First-principles data

Calculations on CdSiGeO₅ (space group C2/c) with r2SCAN meta-GGA yield an electron effective mass of 0.32 electron masses. With r2SCAN meta-GGA, we obtain for B3PAsSb (space group Cm) an electron effective mass of 0.29 electron masses. With r2SCAN meta-GGA, we obtain for ordered In₀.₂Al₀.₈As₀.₈Sb₀.₂ (space group Imm2) an electron effective mass of 0.19 electron masses. With GAM, we obtain for PdTl₂F₃Br (space group Amm2) (remark: doubtful: it relaxed to a cell whose proportions differ from the given one's by over 8%) an electron effective mass of 1.07 electron masses. Calculations on ZnCaFr₂I₆ (space group P3̄m1) with HLE16 (remark: doubtful) yield an electron effective mass of 0.93 electron masses. With r²SCAN+rVV10, we obtain for SnB₂TiO₆ (space group R3̄) (remark: doubtful) an electron effective mass of 2.02 electron masses. With HSE06 hybrid DFT, we obtain for ordered Cd₀.₅Hg₀.₅Se₀.₅S₀.₅ (space group Cc) an electron effective mass of 0.08 electron masses. Calculations on Zn₂SnRb₂Te₄ (space group C2/m) with HSE06 hybrid DFT (remark: doubtful) yield an electron effective mass of 0.39 electron masses. Calculations on TiAs₂O₆Br₂ (space group P3̄) with r²SCAN+D3(BJ) (remark: doubtful) yield an electron effective mass of 1.22 electron masses. With AM05, we obtain for Ba4SbTe2Cl (space group I4/mmm) (remark: doubtful) an electron effective mass of 0.33 electron masses. Calculations on Al₂InAs₂Sb (space group P3m1) with DFT (PBEsol) yield an electron effective mass of 0.05 electron masses. With DFT (PBEsol), we obtain for Ag₂KPO₃S (space group Cm) an electron effective mass of 0.31 electron masses. With r2SCAN meta-GGA, we obtain for B₂NP (space group I4̄2d) (remark: doubtful) an electron effective mass of 0.37 electron masses. With HSE06 hybrid DFT, we obtain for Ag₂GeTe₂S (space group Cmc2₁) an electron effective mass of 0.12 electron masses. Calculations on Al₂GaP₂As (space group I4̄m2) with mTASK (remark: doubtful) yield an electron effective mass of 0.35 electron masses. Calculations on CuMgNaSe₂ (space group P2/c) with DFT-LDA yield an electron effective mass of 0.36 electron masses. Calculations on Cd₂AsCl (space group I4̄2d) with r²SCAN-L yield an electron effective mass of 0.11 electron masses. Calculations on Bi₂BeK₄ (space group R3̄m) with HLE16 yield an electron effective mass of 0.32 electron masses. Calculations on strontium carbonate (space group Imm2) with r2SCAN meta-GGA yield an electron effective mass of 0.60 electron masses. Calculations on YInSc₅N₇ (space group R3m) with r2SCAN meta-GGA yield an electron effective mass of 0.36 electron masses. With DFT (PBEsol), we obtain for TlCaSbBr₆ (space group P312) (remark: doubtful) an electron effective mass of 1.08 electron masses. Calculations on Au₃Rb₂CsP₂ (space group R3̄m) with SCAN yield an electron effective mass of 0.37 electron masses. Calculations on ThHf₂O₃I₆ (space group Cm) with DFT-LDA yield an electron effective mass of 0.40 electron masses. Calculations on CdAgKSe₂ (space group P2/c) with DFT (PBEsol) yield an electron effective mass of 0.29 electron masses.